r2SCAN (VASP) gives Sc_Ru at the ISF on the (111) plane in Ru (Fm-3m, #225) (remark: this method missed its lab check) a change in fault energy per 1% of sites, estimated for a dilute random solid solution of 10.5 mJ/m².
r2SCAN (VASP) gives Ni_Al at the ISF on the (111) plane in Al (Fm-3m, #225) (remark: this method missed its lab check) a change in fault energy per 1% of sites, estimated for a dilute random solid solution of 5.1 mJ/m².